DFT results

PBEsol run on cubic iron monosilicide (FeSi) [F-43m] finished: N(E) within ~0.2 eV of E_F = 1.531 states/eV per atom, average v_F = 1.964 10⁵ m/s, spin polarization near E_F = -70.88 %, maximum local spin moment = 1.084 μB, total energy with respect to the P213 structure = 1398 meV/atom
PBE run on hexagonal CuMgO2 [P-6m2] finished: N(E) within ~0.2 eV of E_F = 0.468 states/eV per atom, average v_F = 2.853 10⁵ m/s
PBE run on cubic AlLi2Zn [Fm-3m] finished: N(E) within ~0.2 eV of E_F = 0.279 states/eV per atom, G_H = 21.58 GPa, polycrystalline Young's modulus (Hill) = 54.71 GPa, elastic tensor component C11 = 43.75 GPa, elastic tensor component C12 = 37.04 GPa, elastic tensor component C44 = 56.84 GPa
r2SCAN run on monoclinic ordered TiVSi1.5Ge0.5 [Pm] finished: N(E) within ~0.2 eV of E_F = 0.632 states/eV per atom
PBEsol run on orthorhombic GaNi3SbZn3 [Amm2] finished: N(E) within ~0.2 eV of E_F = 0.414 states/eV per atom
PBE run on tetragonal CaP2Pd2 [I4/mmm] finished: N(E) within ~0.2 eV of E_F = 0.379 states/eV per atom, free-carrier plasma energy averaged over all directions = 4.931 eV, intraband plasma energy for polarisation parallel to the basal plane = 4.330 eV, free-carrier plasma energy in the c direction = 5.955 eV, (ρλ)_avg over directions = 13.39 10⁻¹⁶ Ω m², basal-plane ρλ = 16.51 10⁻¹⁶ Ω m²
PBE run on orthorhombic O4RuW [Cmmm], biaxially strained by -2.4% in the (001) plane finished: N(E) within ~0.2 eV of E_F = 0.618 states/eV per atom, strain-induced change in total energy = 14.63 meV/atom, mean in-plane stress σ_∥ (positive = tensile) = -8.058 GPa
PBEsol run on AlMoN2 [P-3m1] finished: N(E) within ~0.2 eV of E_F = 0.278 states/eV per atom, average v_F = 6.557 10⁵ m/s
PBE run on monoclinic CoMo2S4 [C2/m], biaxially strained by -0.75% in the (010) plane finished: N(E) within ~0.2 eV of E_F = 0.531 states/eV per atom, strain-induced change in total energy = 1.559 meV/atom, mean in-plane stress σ_∥ (positive = tensile) = -1.880 GPa
LDA run on rhombohedral Br3Li2 [R-3c], at p = 8 GPa finished: N(E) within ~0.2 eV of E_F = 0.858 states/eV per atom
PBEsol run on tetragonal AlZr [P4/mmm], uniaxial [001] strain of -1.6% finished: N(E) within ~0.2 eV of E_F = 0.751 states/eV per atom, average v_F = 4.855 10⁵ m/s, strain-induced change in total energy = 1.782 meV/atom, σ (uniaxial, tension positive) = -1.908 GPa
rSCAN run on trigonal Mo3Pt2RuSi3 [P3m1] finished: N(E) within ~0.2 eV of E_F = 0.329 states/eV per atom
PBE run on Co2ZrSi2 [I4/mmm] finished: N(E) within ~0.2 eV of E_F = 0.524 states/eV per atom
PBEsol run on WP [F-43m] finished: N(E) within ~0.2 eV of E_F = 1.371 states/eV per atom, average v_F = 3.541 10⁵ m/s, energy per atom referenced to the WC-type structure = 1116 meV/atom
WC run on tetragonal BiO2Tb2 [I4/mmm], biaxially strained by -1.5% in the (100) plane finished: N(E) within ~0.2 eV of E_F = 2.343 states/eV per atom, spin polarization near E_F = -94.45 %, maximum local spin moment = 5.854 μB
PBEsol+D3(BJ) run on blue gold (AuIn2), biaxially strained by +0.5% in the (001) plane finished: N(E) within ~0.2 eV of E_F = 0.335 states/eV per atom, average v_F = 11.54 10⁵ m/s, strain-induced change in total energy = 0.403 meV/atom, mean in-plane stress σ_∥ (positive = tensile) = 0.601 GPa